Computed values

| compound | symmetry | case | method | ΔH_sol(Ge on C site) [eV] | solution energy of Ge on the C site at saturation [eV] | relaxation volume of Ge on the C site [Å³] | Ge_C–vacancy binding energy [eV] |
|---|---|---|---|---|---|---|---|
| Nb₂C (niobium subcarbide) | No. 164 | dilute Ge impurity | r2SCAN | 2.29 | 3.82 | 12.0 | 0.30 |